GaZrHf [P4/nmm, No. 129] was studied in MACE-MPA-0 (machine-learned potential) (remark: without LO-TO splitting), where its top optical phonon equals 153 cm⁻¹.
AuCu2AsSe4 [I-42m, No. 121] was studied in HSE, where its energy of formation equals -0.15 eV per atom.
Within GGA-PBEsol, InAuPdTi [F-43m, No. 216] is found to have an energy of formation of -0.47 eV per atom.
PdSi2 [I4/mcm, No. 140] was studied in HSEsol, where its density of states within about 0.2 eV of the Fermi level equals 0.286 states/eV per atom.
Within r2SCAN+D3(BJ), Zn2AlSbSO5 [P1, No. 1] is found to have a hole mass (harmonic mean over directions) of 1.161 m_e.
Sc3Ni2Ga [P4/mmm] was studied in BEEF-vdW, where its energy of formation equals -0.55 eV per atom.
CdZnMg2Se4 [I-4, No. 82] was studied in HSE, where its calculated band gap equals 2.73 eV.
SnB2O3F2 [P31m] was studied in DFT-LDA (remark: doubtful: it includes the strain energy of another functional's geometry), where its energy of formation equals -2.66 eV per atom.
Within HISS+SOC, WAlN2 [P3m1] is found to have a volume of 10.9 Å³ per atom.
Within PBEsol+DMFT, ZrNiCuAl [F-43m] is found to have a largest lasting moment of a d shell in the paramagnet of 0.069 μB, a largest instantaneous moment of a d shell of 1.013 μB and a mass enhancement of the quasiparticles of 1.134.
Hf2GeN [P6_3/mmc, No. 194] ((0001)-plane biaxial strain: -1.2%) was studied in r²SCAN, where its lattice constant a equals 3.205 Å, its lattice constant c equals 13.49 Å, its density equals 12.27 g/cm³, its mean distance to the nearest neighbour equals 2.383 Å, its shortest distance from Hf to its first shell of neighbours equals 2.243 Å and its longest distance from Hf to its first shell of neighbours equals 2.243 Å.
Within SevenNet-l3i5 (machine-learned potential), Ga2Ni4LaY [P-6m2, No. 187] is found to have a lowest optical phonon at the zone centre (negative if imaginary) of 59.96 cm⁻¹.